At the ωB97M-V//ωB97X-D3(BJ) level, the gas-phase electron-impact dissociative ionization e + TiH₂ → TiH⁺ + H + 2e (remark: not checked against measurements) shows a thermodynamic threshold (T = 0 K) of 9.25 eV.

At the DFT-HSE06 level, boron substituting for gallium in GaN (most stable configuration of each charge state) (remark: not checked against measurements) shows a variation in defect formation energy with Fermi level at the top of the valence band, charge state +1, isotropic volume change of +1.5% of 116 meV and a strain-induced shift in formation energy for charge state q = +1 with E_F at the valence band maximum, uniaxial stress along [100], ε = +1% of 108 meV.

At the B2GP-PLYP-D3(BJ)//ωB97X-D3(BJ) level, gaseous Ta(NtBu)(NMe2)3 (name: (tert-butylimido)tris(dimethylamido)tantalum) (remark: not checked against measurements) shows a VIE of 7.13 eV and an adiabatic ionization potential of 7.11 eV.

According to r²SCAN on HSE06 geometries, a complex of carbon substituting for nitrogen and a vacant nitrogen site in AlN (charge +3, spin 1/2, about Cs symmetry, nucleus: Al with 3 N at 1.88 to 1.89 Å and 1 C at 1.93 Å, 1.93 Å from the atom with the most spin) has a ²⁷Al nuclear quadrupole coupling constant (NQCC) of -3.82 MHz and a Voronoi spin population of the atom of 0.001 electrons.

At the DFT-PBEsol level, LuZn12 in I4/mmm (r2SCAN structure) shows a (ρ₀λ)_a, constant mean free path of 18.9 ×10⁻¹⁶ Ω m², a ρλ along the c axis at constant λ of 11.1 ×10⁻¹⁶ Ω m² and a ρ·λ (constant-MFP model, with ρ taken as 3/Tr σ) of 15.3 ×10⁻¹⁶ Ω m².

According to a mean-field microkinetic model on rev-vdW-DF2 (worse than guessing on published processes), thermal ALD of Mo on Mo(321) from Mo((CH3)3CN)2(N(CH3)2)2, then H2O (doses: 10 Pa for 2 s then 100 Pa for 10 s, with 5 s purges) (remark: this model missed its lab check; every site acts as a step edge in the model; the model has no sink for the precursor's carbon, so any that stays limits growth; saturation is unsure, as dense layers rebuild the surface; no growth of Mo, with solid MoC favoured; that may be false, as this functional puts deposition too far uphill) has a net areal density of Mo atoms added per cycle at 100 °C of 0.00 atoms/nm².

At the r²SCAN+rVV10 level, the reaction Co(C5H5)(CO)* → Co(C5H5)* + CO* (further dissociation; following CoCp(CO)2 → Co(C5H5)(CO)* + CO*; the grafted Co is bonded to three Ru of the surface) on clean (0001) surface of Ru (1.01 nm² simulation cell) (remark: a structure isn't fully relaxed) shows a transition-state Bader charge of the reacting Co atom of 0.48 e and a transition-state Bader charge of the reacting C atom of 0.82 e.

According to rev-vdW-DF2, Al(acac)Cl₂ adsorbed on Al/Sc-terminated Al₃Sc(111) (acac: acetylacetonate) (remark: this method missed its lab check on binding energies) has a ΔG_ads (harmonic approximation, 200 °C, 10 Pa) of -0.42 eV, a ΔG_ads (harmonic approximation, 300 °C, 10 Pa) of -0.11 eV and a ΔG_ads (harmonic approximation, 400 °C, 10 Pa) of 0.19 eV.

At the ωB97M-V//r²SCAN+rVV10 level, imidazole adsorbed on amorphous SiO2 with 4.1 F per nm² (molecular adsorbate, areal density 0.69 nm⁻²) (remark: not checked against measurements; distant slab atoms move, so it may depend on the cell's size; one small patch, and a learned potential made the glass; the surface is metastable, as it has a lower form) shows an E_ad (negative values indicate attraction to the surface) of -1.20 eV.

At the r²SCAN with semicore states level, an O atom (bonded to 2 Ga and 1 Zn at 1.83 to 1.93 Å) in amorphous gallium zinc oxide with an atomic Ga:Zn ratio of 2:1 (quenched structure 1, no defects) (remark: such values missed their lab check; a learned potential made the glass) shows a ¹⁷O NMR quadrupolar coupling parameter C_Q of 4.81 MHz.

At the PW6B95-D3(BJ)//ωB97X-D3(BJ) level, the gas-phase insertion reaction of SiF₂ with MoO₂Cl₂ giving MoO₂(SiClF₂)Cl (remark: the same calculation in ωB97M-V missed its lab check on activation energies; a lower saddle may exist) shows an enthalpic barrier at 298 K from infinitely separated reactants along the singlet reaction path of -2.1 kJ mol⁻¹.

According to optB88-vdW//rev-vdW-DF2, a layer of atomically adsorbed O on the (010) facet of ScSi terminated by scandium and silicon (indexed with c < a < b) (periodic surface cell of 1.16 square nanometres) (remark: not checked against measurements; the surface itself rearranges; lies above a mixture of thinner and denser layers in rev-vdW-DF2; the program warned about an electronic state) has an average formation energy per adsorbed species at 2.6 per square nanometre, relative to O₂ in the gas phase of -4.26 eV, an average formation energy per adsorbed species at 9.5 per square nanometre, relative to O₂ in the gas phase of -4.34 eV and an average formation energy per adsorbed species at 12.0 per square nanometre, relative to O₂ in the gas phase of -4.42 eV.

According to HSE06 on r²SCAN geometries, an In atom (with a share of the trapped electrons; neighbours O at 2.16, 2.17 and 2.25 Å; nearest metal In at 2.93 Å; 4.36 Å from the defect) at interstitial H (charge -1; as a hydroxyl; nearest metals Zn at 2.5 Å, In at 2.6 Å, In at 2.7 Å, Zn at 2.8 Å and In at 2.8 Å) in amorphous indium zinc oxide with an atomic In:Zn ratio of 1:1 (remark: such values missed their lab check, which had only other elements; a learned potential made the glass; it may ionize in a larger cell; metals trap two of the electrons, and in HSE06 such forms are almost never as stable as charge +1; includes a lasting rearrangement of the glass) has a ¹¹⁵In quadrupolar coupling constant C_Q of 249 MHz and a η (EFG) of 0.68.

According to r²SCAN on r²SCAN+rVV10 geometries, 2H-MoS2 (P63/mmc) with As on 1% of the S sites (3.7×10²⁰ cm⁻³) (bulk layered crystal, periodic array of neutral dopants, at the undoped r2SCAN+rVV10 lattice, no spin-orbit coupling) (remark: not checked against measurements) has a VBM energy of the doped crystal relative to the pristine VBM, after alignment at the host cores of 0.039 eV, a retained spectral weight at the valence band maximum (VBM) of 98 %, an arsenic character of the valence band edge of 1.1 %, a dopant-induced CB edge shift (host-core reference) of 0.010 eV, an unfolded weight at the conduction band edge E_c of 99 % and an atom-projected weight of As at the conduction band edge E_C of 0.1 %.

According to a collision-limit estimate on ωB97M(2)//PBE0-D3(BJ), the gas-phase reaction AlCl2(NEtMe) → AlCl2 + NEtMe (remark: not checked against measurements) has a maximum possible log10 k∞ at 200 °C, k∞ in s⁻¹ of -23.6, a maximum possible log10 k∞ at 300 °C, k∞ in s⁻¹ of -16.1 and a maximum possible log10 k∞ at 400 °C, k∞ in s⁻¹ of -10.8.

According to B3LYP-D4/C-PCM, IM2 (aqueous Si–N cleavage by HF₂⁻, Si(NH₂)₃-NHSi(CH₃)₃ cluster model of SiCN) (3 further explicit waters, etchant at 1 mol/L, associative path; at this point: adduct) has a Si–N distance to the leaving group of 1.848 angstrom, a Si–F bond distance (new bond) of 1.724 angstrom and a bond angle between the newly attached and departing groups of 90 degrees.

According to RPBE on rescaled rev-vdW-DF2 geometries, As in place of one Al atom 2.1 Å below the Al/Ru-terminated RuAl(110) surface (remark: the same calculation in rev-vdW-DF2 missed its lab check on pure metals) has an E_form(As_Al) with respect to AsH₃(g) − 3/2 H₂(g) and solid Al of 0.35 eV and a segregation energy E_seg with respect to the same type of site at a depth of 4.2 Å (negative if this site is favoured) of 0.05 eV.

According to rev-vdW-DF2, CH2NH adsorbed on N-terminated ε-TaN(10-11) (remark: this method missed its lab check on binding energies) has a ΔG_ads (harmonic approximation, 200 °C, 10 Pa) of -1.98 eV, a ΔG_ads (harmonic approximation, 300 °C, 10 Pa) of -1.71 eV and a ΔG_ads (harmonic approximation, 400 °C, 10 Pa) of -1.44 eV.

At the ωB97M-V//PBE0-D3(BJ) level, the gas-phase reaction Ru(CO)4(N2) → Ru(CO)4 + N2 (remark: this method missed its lab check) shows a bond dissociation energy at 298 K (as an enthalpy) of 30.1 kJ mol⁻¹, a Gibbs free energy of reaction at 298 K and 1 bar of -14 kJ mol⁻¹, a Gibbs free energy of reaction at 500 K and 1 bar of -45 kJ mol⁻¹ and a Gibbs free energy of reaction at 700 K and 1 bar of -75 kJ mol⁻¹.

At the TASK on r²SCAN geometries level, InAs:S (F-43m, N_S = 5.6×10²⁰ cm⁻³, 3.12% of As sites) (regular array of uncharged dopant atoms, r2SCAN+rVV10-optimized cell of the undoped host, spin-orbit effects omitted) (remark: not checked against measurements; the sampled k-points may miss some valleys) shows a Fermi energy measured from the bottom of the conduction band of 1.274 eV.

According to DD-r²SCAN, an oxygen divacancy in InGaZnO₄ in #10 (cation-ordered phase, lowest-total-energy configuration at each defect charge) (remark: not checked against measurements) has a lowest diagonal component of the elastic dipole tensor in its principal axes, for charge state +2 and a Fermi level at the valence band edge (positive if it swells the crystal) of -9.0 eV, an intermediate principal value of the elastic dipole tensor (positive = expansive) for charge state +2, Fermi level at the VBM of 7.1 eV and a largest principal value of the elastic dipole tensor in charge state +2 with the Fermi level at the VBM (positive for lattice expansion) of 15.4 eV.

At the r²SCAN-D4//ωB97X-D3(BJ) level, the gas-phase dissociative ionization e⁻ + GaH2(NEtMe) → GaH2⁺ + NEtMe + 2 e⁻ (remark: not checked against measurements) shows a thermodynamic threshold (T = 0 K) of 10.35 eV.

According to DD-RSH-CAM, interstitial Al in Si2ON2 in Cmc21 has a shortest Al–N separation, defect charge +3 of 2.06 angstrom, a shortest Al–O separation, defect charge +2 of 2.00 angstrom, a shortest Al–O separation, defect charge +1 of 2.19 angstrom, a shortest Al–O separation, defect charge -2 of 1.72 angstrom and a shortest Al–O separation, defect charge -3 of 1.73 angstrom.

At the ωB97M-V//ωB97X-D3(BJ) level, the gas-phase dissociative ionization e⁻ + SiMe3(OPh) → SiMe2(OPh) + CH3⁺ + 2 e⁻ (remark: not checked against measurements) shows a thermodynamic threshold (T = 0 K) of 13.82 eV.

According to PBEsol on rescaled r²SCAN geometries, a freestanding 0.82 nm thick membrane with (110) surface orientation, made of RuSi in #221 (4 monolayers, 300 K, transport along [001]) (remark: not checked against measurements) has a conductance per unit width in the ballistic limit of 8.83 G₀/nm, a G_ballistic/A of 0.831 ×10¹⁵ S/m², a Sharvin conductance per unit area relative to the bulk value of 1.83 and a conductivity relative to bulk at the same constant relaxation time of 1.12.

According to HSE06 on r²SCAN geometries, a Zn atom (bonded to 3 O; 3.10 Å from the defect) at an O vacancy (charge 0; the missing O was bonded to 1 In and 2 Ga; nearest metals Ga at 1.5 Å, Ga at 1.6 Å, In at 2.3 Å, Zn at 3.1 Å and Ga at 3.4 Å) in amorphous indium gallium zinc oxide with an atomic ratio of In:Ga:Zn = 1:1:2 (remark: such values missed their lab check; a learned potential made the glass) has a C_Q(⁶⁷Zn) of 53.3 MHz.

According to LAK on r²SCAN geometries, Si₃Ge in the P-4m2 structure with 6.25% substitution of Ge by As (7.5×10²⁰ cm⁻³) (long-range-ordered alloy, regularly spaced neutral dopants, constrained to the pristine r2SCAN cell, no SO coupling) (remark: the same calculation in HSE06 missed its lab check) has a calculated bandgap shift upon doping, measured between the host-like band edges of -0.058 eV.

According to HSE06 ΔSCF on r²SCAN geometries, an oxygen–silicon divacancy in hafnon (HfSiO₄) (charge -2, atom: Hf with 8 O at 1.99 to 2.69 Å, 2.6 Å from the defect) (remark: such values missed their lab check, which had only other elements; the frozen core may make Hf's shifts 10 to 20% too large) has a Hf 4f core-electron binding energy shift (ΔCEBE) relative to the pristine lattice of -1.60 eV.

At the PBEsol + transition-state theory with r²SCAN vibrations level, Pd on Al's site paired with one Al vacancy in PdAl in P213 (remark: the same calculation in r2SCAN missed its lab check on diffusion in compounds) shows a log10 of the defect diffusion coefficient in cm²/s at 300 °C of -12.3.

At the HSE06 on r²SCAN geometries level, a Zn atom (neighbours O at 1.97, 1.98, 1.99 and 2.01 Å; nearest metal Ga at 2.83 Å; 5.25 Å from the defect) at an O vacancy holding one H (charge 0; as H on metal; the missing O was bonded to 4 Zn; nearest metals Zn at 1.5 Å, Zn at 2.3 Å, Zn at 2.9 Å, Zn at 3.1 Å and Zn at 3.2 Å) in amorphous indium gallium zinc oxide with an atomic ratio of In:Ga:Zn = 1:1:4 (remark: a learned potential made the glass; it may ionize in a larger cell; this form is never the stable one in HSE06) shows a s-projected atomic spin population (PAW sphere) of 0.006 electrons, a p spin population ρ_p inside the atom's PAW sphere of 0.004 electrons and a n_d↑ − n_d↓ in the atom's PAW sphere of 0.000 electrons.

According to harmonic transition-state theory on optB88-vdW//rev-vdW-DF2, *CH₂ → *CH + *H on the Hf/N-terminated HfN(100) facet (remark: the same calculation in rev-vdW-DF2 missed its lab check on barriers; the program warned about an electronic state) has a 200 °C forward rate constant, log10(k/s⁻¹) of -4.7, a 300 °C forward rate constant, log10(k/s⁻¹) of -1.6, a 400 °C forward rate constant, log10(k/s⁻¹) of 0.5 and a log10 k_b (s⁻¹ per site, unit coverages) at 300 °C of 3.6.

According to DFT-r2SCAN, a Ga atom (neighbours O at 1.90, 1.95, 1.96, 2.00, 2.02 and 2.05 Å; nearest metal Ga at 2.78 Å; 4.7 Å from the defect) at an O vacancy holding one H (charge 0; as H on metal; the missing O was bonded to 3 Ga; nearest metals Ga at 1.6 Å, Ga at 1.8 Å, Ga at 2.3 Å, Ga at 3.4 Å and Ga at 3.5 Å) in amorphous Ga-Zn oxide (Ga:Zn = 5:1) (remark: a learned potential made the glass; this form is never the stable one in HSE06) has a s-projected atomic spin population (PAW sphere) of 0.004 electrons, a p spin population ρ_p inside the atom's PAW sphere of 0.003 electrons and a n_d↑ − n_d↓ in the atom's PAW sphere of 0.001 electrons.